Simulation summary

[harmonic transition-state theory on rev-vdW-DF2] bond-breaking step that turns adsorbed CoI₂ into adsorbed CoI plus iodine adatom on Al/Co-terminated CoAl(110) (remark: this method missed its lab check on barriers; the program warned about an electronic state): log10 of the reverse rate constant in s⁻¹ at 300 °C, per site at unit coverages = 7.4
[r²SCAN-D4//ωB97X-D3(BJ)] gas-phase dissociative electron attachment e⁻ + B(allyl)Me2 → BMe2 + allyl⁻ (remark: not checked against measurements): Eth (thermochemical, 0 K) = 2.98 eV
[rev-vdW-DF2] H-transfer step from adsorbed AlH₂ to the Rh(111) surface, AlH₂* → AlH* + H* (remark: this method puts whole depositions too far uphill; a bond is so stretched that an adsorbate may be little more than its pieces): reaction energy E_rxn, non-interacting separate adsorbates = -0.06 eV
[ωB97M-V//r²SCAN+rVV10] Si₀.₅Ge₀.₅(100)-(2×1) slab with every dimer atom bonded to a single F, etch step (*Si)2(*SiF)GeF + HF(g) → (*Si)2GeF2 + *SiHF (HF breaking the Ge-Si dimer bond), at a site where one Ge atom starts bonded to F at 1.74, Si at 2.40, Si at 2.41, Si at 2.46 Å, 1.22 nm² cell (remark: r2SCAN+rVV10 missed its lab check on barriers; one random arrangement of the alloy): activation energy Ea, referenced to the adsorbed state = 1.72 eV, saddle-point energy relative to the separated reactants = 1.29 eV, energy barrier for the back reaction = 2.18 eV
[ωB97M-V//PBE0-D3(BJ)] gas-phase reaction ZrCl4(NH3) → ZrCl4 + NH3 (remark: not checked against measurements): bond dissociation enthalpy (BDE) at 298 K = 93.8 kJ mol⁻¹, reaction free energy at 298 K and 1 bar = 54 kJ mol⁻¹, reaction free energy at 500 K and 1 bar = 27 kJ mol⁻¹, reaction free energy at 700 K and 1 bar = 1 kJ mol⁻¹
[r²SCAN-D4//ωB97X-D3(BJ)] gaseous SeMeBr, name: bromo(methyl)selenium (remark: not checked against measurements): VIE = 8.53 eV, adiabatic ionization energy = 8.47 eV, vertical first electron affinity = 0.47 eV, adiabatic EA = 1.71 eV, vertical electron detachment energy of the anion = 2.73 eV
[ωB97X-D3(BJ)] gaseous HfCl4(NHMe2)⁻, doublet, anion of: tetrachloro(dimethylamine)hafnium: zero point energy (ZPE) = 2.725 eV
[HSE06 ΔSCF on r²SCAN+rVV10 geometries] a-InGaZnO₄ functionalized with OH at 6.9 groups/nm², C atom (in C2H5; bonded to 2 H and C, and to Ga of the surface) of reacted AlEt3 (split into C4H10Al (on O) and C2H5 (on Ga)), coverage 0.86 per nm² (remark: its lab check passed, but had no case like this; one small patch, and a learned potential made the glass; the surface is metastable, as it has a lower form; other products may be lower): EB(C 1s) (adsorbate-free surface E_vac = 0, calibrated to one experimental line) = 288.93 eV